First-principles data

SevenNet-0 (machine-learned potential) run on monoclinic In1 La3 O3 (No. 12), point defect Oᵢ⁰, 28-atom supercell, referenced to the pure elements finished: formation energy = -4.55 eV
DFT (PBEsol) run on tetragonal Ge2 Sr1 Zn2 (No. 129) finished: density of states within about 0.2 eV of the Fermi level = 0.244 states/eV per atom
r2SCAN meta-GGA run on FePd3Ni4 (I4/mmm) finished: density of states within about 0.4 eV of the Fermi level = 0.780 states/eV per atom, spin polarisation near the Fermi level = -62.49 %, largest spin moment on one atom = 3.327 μB
PBEsol+DMFT run on hexagonal Hf5 Te6 Ti1 (No. 189) finished: largest lasting moment of a d shell in the paramagnet = 0.101 μB, largest instantaneous moment of a d shell = 1.691 μB, mass enhancement of the quasiparticles = 1.076
r2SCAN meta-GGA run on (110)-oriented tetragonal Mo1 Nb5 surface (No. 123), t_film = 9.2 Å finished: mean distance to the nearest neighbour = 2.714 Å, distance between the film's outermost nuclei = 6.785 Å, shortest distance between two atoms = 2.676 Å
HSE06 hybrid DFT run on Ta2Mo3CrC6 (P3m1), Si substituting for C (site 1 of 6), 1 in 24 finished: density of states within about 0.4 eV of the Fermi level = 0.338 states/eV per atom
DFT (PBEsol) run on orthorhombic F1 O2 Ta1 (No. 74), point defect V_O⁰ (site 1 of 2), simulation box of 32 atoms (remark: doubtful: the cell isn't fully relaxed) finished: net spin moment of the cell = 0.974 μB, largest spin moment on one atom = 0.050 μB
r²SCAN+D3(BJ) run on monoclinic Hf3 S5 Te3 Zr1 (No. 6), point defect V_S⁰ (site 3 of 5), simulation box of 24 atoms (remark: doubtful: the moment doesn't fit the electron count, so bands are partly filled on this k-mesh) finished: net spin moment of the cell = 1.328 μB, largest spin moment on one atom = 0.163 μB
DFT (PBEsol) run on LaLu5IrTe2 (Amm2) finished: density of states within about 0.4 eV of the Fermi level = 0.788 states/eV per atom, shear modulus (Hill average) = 35.63 GPa, Young's modulus (Hill average) = 90.33 GPa, highest zone-centre vibration of the computed cell = 146.3 cm⁻¹, Poisson's ratio (Hill average) = 0.268, longitudinal speed of sound in a polycrystal = 3.236 km/s
r²SCAN+SOC run on (010)-oriented orthorhombic Au5 Ga1 Sc6 surface (No. 65), t_film = 21.4 Å (remark: doubtful) finished: density of states within about 0.2 eV of the Fermi level = 0.610 states/eV per atom
revM06 run on Cd4MnSe4Te (I-4), neutral Se vacancy, 30-atom cell finished: computed widest gap near the Fermi level = 3.650 eV, computed gap between filled and empty levels = 3.650 eV, net spin moment of the cell = 15 μB, largest spin moment on one atom = 4.579 μB
rev-vdW-DF2 run on Y6SiC2I6 (C2/m) finished: energy of mixing from Y2CI2 and Y2SiI2 in the R-3m structure = 23.73 meV/atom